PET-MAD-S 1.6 (machine-learned potential) predicts that NbSc2B6 (space group P6/mmm) has a cell volume per atom of 9.7 A^3/atom.

DFT-PBEsol predicts that Zn8AuAg3Zr4 (space group Imm2) has a cell volume per atom of 16.6 A^3/atom.

MACE-MPA-0 (machine-learned potential) gives HgMg3SSe3 (space group Pm) a cell volume per atom of 27.1 A^3/atom.

rev-vdW-DF2 predicts that HfZr5S2Se10 (space group P1) has a cell volume per atom of 24.7 A^3/atom.

DFT-PBEsol predicts that CuAg9 (space group P4/mmm) has a cell volume per atom of 16.1 A^3/atom.

MACE-MPA-0 (machine-learned potential) predicts that CuAg4 (space group R-3m) has a cell volume per atom of 16.9 A^3/atom.

DFT (LDA) gives HgCd2MgSe4 (space group I-42m) a cell volume per atom of 27.2 A^3/atom.

PET-MAD-S 1.6+D3(BJ) (machine-learned potential) predicts that BiSbS3 (space group C2/m) has a cell volume per atom of 25.2 A^3/atom.

r²SCAN+D3(BJ)-ATM gives In2IrO6 (space group Pnnm) a cell volume per atom of 13.0 A^3/atom.

DFT-PBEsol predicts that Zr3Hf5N8O4 (space group Imm2) (remark: doubtful: it relaxed to a cell whose proportions differ from the given one's by over 8%) has a cell volume per atom of 17.3 A^3/atom.

PET-OMAD-S (machine-learned potential) predicts that Al2AuAgSc2 (space group P3) has a cell volume per atom of 18.1 A^3/atom.

DFT (LDA) gives In6Bi2SbSe3 (space group C2/m) a cell volume per atom of 26.1 A^3/atom.

DFT-PBEsol gives AuInAs2 (space group P-1) a cell volume per atom of 21.6 A^3/atom.

DFT-PBEsol predicts that TiZrMn4Se8 (space group P-1) has a cell volume per atom of 19.3 A^3/atom.

rSCAN predicts that GaInCdGeN4 (space group I-4) has a cell volume per atom of 13.2 A^3/atom.

r²SCAN+rVV10 predicts that FeSr2O3 (space group Immm) has a cell volume per atom of 14.8 A^3/atom.